1. F-Si(100)(2×1) with one Si-F bond on each dimer atom, one impact of a neutral 15 eV Ar atom, incident along the normal, aimed at a point 0.1 Å from the highest atom, which is F, on a line that passes 0.11 Å from F 1.5 Å above the top and 0.60 Å from Si at the top, slab at 0 K, depths below the host's highest atom, negative above it: r2SCAN molecular dynamics (remark: the total energy wasn't well conserved; one trajectory, not a mean) projectile kinetic energy at 1.3 fs 15.01 eV, projectile kinetic energy at 8.9 fs 14.87 eV, projectile kinetic energy at 16.7 fs 13.04 eV, projectile kinetic energy at 23.9 fs 6.12 eV, projectile kinetic energy at 28.5 fs 2.20 eV, projectile kinetic energy at 70 fs 0.14 eV
2. bare W(100), one impact of a neutral 15 eV He atom, incident along the normal, on a line that passes 1.63 Å from W at the top and 1.06 Å from W 1.5 Å below the top, slab at 0 K, depths below the host's highest atom, negative above it: r2SCAN molecular dynamics (remark: one trajectory, not a mean) projectile kinetic energy at 0.5 fs 14.95 eV, projectile kinetic energy at 2.9 fs 14.83 eV, projectile kinetic energy at 5.3 fs 14.53 eV, projectile kinetic energy at 7.8 fs 13.83 eV, projectile kinetic energy at 10.4 fs 12.30 eV, projectile kinetic energy at 13.2 fs 10.35 eV
3. surface-fluorinated monoclinic HfO2(-111) (F areal density 18.3 nm⁻²), one impact of a neutral 15 eV Ar atom, incidence: normal, impact parameters: 1.14 Å (F, 1.0 Å above origin) and 1.30 Å (Hf, 0.5 Å below origin), slab temperature: 0 K, depth origin: topmost host atom, positive downward: r2SCAN molecular dynamics (remark: the total energy wasn't well conserved; one trajectory, not a mean) projectile kinetic energy at 82.1 fs 1.16 eV, projectile kinetic energy at 127.1 fs 2.24 eV, projectile kinetic energy at 145.1 fs 2.41 eV, projectile kinetic energy at 163.1 fs 2.48 eV, projectile kinetic energy at 199.1 fs 2.50 eV
4. clean Pt(111) surface, one impact of a neutral 4 eV Xe atom, incident angle 45° (0° = normal), undeflected path 1.30 Å from one Pt and 0.93 Å from a second, both in the top layer, sample at 0 K, depths referenced to the topmost host atom, negative outward: r2SCAN molecular dynamics (remark: one trajectory, not a mean) projectile kinetic energy at 1.3 fs 4.05 eV, projectile kinetic energy at 27.2 fs 4.09 eV, projectile kinetic energy at 53.7 fs 4.12 eV, projectile kinetic energy at 80.1 fs 4.06 eV, projectile kinetic energy at 107.1 fs 3.68 eV, projectile kinetic energy at 136.2 fs 2.78 eV
5. graphite(0001) surface, one impact of a neutral 14 eV Ar atom, incident angle 45° (0° = normal), undeflected path 1.90 Å from one C and 1.47 Å from a second, both in the top layer, sample at 0 K, depths referenced to the topmost host atom, negative outward: r2SCAN molecular dynamics (remark: one trajectory, not a mean) projectile kinetic energy at 46.1 fs 5.79 eV, projectile kinetic energy at 58.3 fs 6.13 eV, projectile kinetic energy at 70.2 fs 6.26 eV, projectile kinetic energy at 82 fs 6.31 eV, projectile kinetic energy at 93.7 fs 6.34 eV, projectile kinetic energy at 105.5 fs 6.34 eV
6. a-SiO2 with 1.4 free OH/nm², one impact of a neutral 50 eV Ar atom, incident at 30° from the normal, on a line that passes 1.84 Å from O 1.0 Å below the top and 1.53 Å from O 2.8 Å below the top, slab at 0 K, depths below the host's highest atom, negative above it: r2SCAN molecular dynamics (remark: one trajectory, not a mean; a learned potential made the glass) projectile kinetic energy at 130.6 fs 9.53 eV
7. bare Mo(110), one impact of a neutral 5 eV H atom, incident along the normal, on a line that passes 0.87 Å from Mo at the top and 0.84 Å from Mo 2.1 Å below the top, slab at 0 K, depths below the host's highest atom, negative above it: r2SCAN molecular dynamics (remark: the total energy wasn't well conserved; one trajectory, not a mean; leaves out the loss to the electrons, which may be larger) projectile kinetic energy at 0.3 fs 5.73 eV, projectile kinetic energy at 2.1 fs 6.85 eV, projectile kinetic energy at 3.8 fs 7.38 eV, projectile kinetic energy at 5.6 fs 4.23 eV, projectile kinetic energy at 5.9 fs 3.88 eV, projectile kinetic energy at 7.7 fs 6.74 eV
8. clean Cu(111) surface, one impact of a neutral 35 eV Ar atom, incidence: normal, aim offset: 0.1 Å from the highest Cu, impact parameters: 0.10 Å (Cu, top) and 1.36 Å (Cu, 2.1 Å below top), slab: 0 K, depth origin: highest host atom (negative = above): r2SCAN molecular dynamics (remark: one trajectory, not a mean) projectile kinetic energy at 38.2 fs 3.32 eV, projectile kinetic energy at 54.9 fs 3.92 eV, projectile kinetic energy at 69.2 fs 4.04 eV, projectile kinetic energy at 83.9 fs 4.07 eV, projectile kinetic energy at 98.6 fs 4.07 eV
9. Si0.5Ge0.5(100)-(2×1), with one Cl on each dimer atom, one impact of a neutral 25 eV Ar atom, incident along the normal, on a line that passes 0.53 Å from Cl 2.0 Å above the top and 1.22 Å from Ge at the top, slab at 0 K, depths below the host's highest atom, negative above it: r2SCAN molecular dynamics (remark: one trajectory, not a mean) projectile kinetic energy at 43.2 fs 5.38 eV, projectile kinetic energy at 55.9 fs 5.06 eV, projectile kinetic energy at 87.9 fs 3.46 eV, projectile kinetic energy at 118.9 fs 3.59 eV, projectile kinetic energy at 133.9 fs 3.61 eV, projectile kinetic energy at 163.9 fs 3.65 eV
10. clean (100) surface of MgO, one impact of a neutral 35 eV Ar atom, incident along the normal, on a line that passes 1.09 Å from O at the top and 1.11 Å from Mg at the top, slab at 0 K, depths below the host's highest atom, negative above it: r2SCAN molecular dynamics (remark: the total energy wasn't well conserved; one trajectory, not a mean) projectile kinetic energy at 28 fs 8.59 eV, projectile kinetic energy at 42.1 fs 2.22 eV, projectile kinetic energy at 113 fs 2.20 eV, projectile kinetic energy at 141.8 fs 5.45 eV, projectile kinetic energy at 176.4 fs 7.25 eV, projectile kinetic energy at 198.3 fs 7.27 eV